Simulation summary

DFT (r2SCAN) run on cubic ruthenium (Ru) (space group Fm-3m), Ir replacing Ru at the coherent twin interface with (111) twin plane (remark: this method missed its lab check) finished: Δγ per 1% of sites (dilute random solution estimate) = 7.4 mJ/m²
r²SCAN (VASP) run on cubic silver (Ag) (space group Fm-3m), S replacing Ag at the coherent twin interface with (111) twin plane (remark: this method missed its lab check) finished: Δγ per 1% of sites (dilute random solution estimate) = -1.7 mJ/m²